Calculated properties

Crystal & System & Theory & Remark & Binding energy of occupied level 1 (counted from the highest, with levels of like energy grouped) [eV] & Binding energy of occupied level 2 (counted from the highest, with levels of like energy grouped) [eV] & Binding energy of occupied level 3 (counted from the highest, with levels of like energy grouped) [eV] & Binding energy of occupied level 4 (counted from the highest, with levels of like energy grouped) [eV] & Binding energy of occupied level 5 (counted from the highest, with levels of like energy grouped) [eV] & Binding energy of occupied level 6 (counted from the highest, with levels of like energy grouped) [eV] \\
\hline
gaseous Hf(NMe2)3(NEtMe) & name: tris(dimethylamido)(ethylmethylamido)hafnium & G0W0@ωB97X-D3(BJ)//ωB97X-D3(BJ) & not checked against measurements & 7.8 & 8.1 & 8.5 & 10.8 & 11.2 & 12.4 \\